Crystal & System & Theory & Remark & Result \\
\hline
amorphous-phase InGaZnO$_4$ & Zn atom (bonded to 4 O; 3.94 Å from the defect) at an O vacancy (charge 0; the missing O was bonded to 2 In, 1 Ga and 1 Zn; nearest metals In at 2.1 Å, Zn at 2.2 Å, In at 2.3 Å, Ga at 2.4 Å and Zn at 3.3 Å) & r2SCAN meta-GGA & not checked against measurements; a learned potential made the glass; with the core hole its sign may differ & ΔE$_B$(Zn 1s, initial state) with respect to the pristine-film Zn average 0.19 eV; Zn 1s binding energy shift without final-state effects, relative to the same atom in the absence of the defect 0.12 eV \\
NH$_2$/NH-terminated amorphous Si$_3$N$_4$ (4.3 NH$_2$/nm², 4.3 NH/nm²) & reaction RuCpEt(CO)2 → Ru(C5H5)Et(CO)* + CO (RuCpEt(CO)2 = dicarbonyl(cyclopentadienyl)(ethyl)ruthenium) at a full inhibitor layer of acetylacetone (enol) (bound by Hacac + NH2* → C5H7O2* + NH3; 3.4 per nm²), less one molecule per cell,, 1.16 nm² supercell & HSE06-D3(BJ)//r2SCAN+rVV10 & not checked against measurements; its edge-sharing tetrahedra may be unusually reactive; one patch of a glass that a learned potential made; the slab has a lower form & ΔE$_r$ for forming the adsorbed products from the non-interacting reactants 2.12 eV; energy of the separated products relative to the separated reactants 2.22 eV \\
Ru(0001), with a quarter layer of O in hcp hollows (2×2) & F atom (in C4F5; bonded to C, and to Ru of the surface) of reacted hexafluorobutadiene (split into F (on Ru) and C4F5 (on O and Ru)), coverage 0.99 per nm² & r2SCAN on r2SCAN+rVV10 geometries & other products may be lower & net Bader charge of the fluorine atom in the ground state -0.62 e; Bader charge of F with the core hole (hole charge included) 0.01 e; adsorbate Bader electron gain in the core-hole state (overstates charge transfer) 0.61 \\
methyl-terminated amorphous SiO$_2$ with residual OH (2.8 Si-CH$_3$ and 1.4 OH per nm²), a model of SiOCH & reaction CF3C2H4SH → C3H4F3S* + H* (by S-H scission, opening one of the surface's Si-O bonds), 1.45 nm² supercell & optB88-vdW//r2SCAN+rVV10 & not checked against measurements; one patch of a glass that a learned potential made; the slab may have a lower form & ΔE$_r$ for forming the adsorbed products from the non-interacting reactants 0.16 eV \\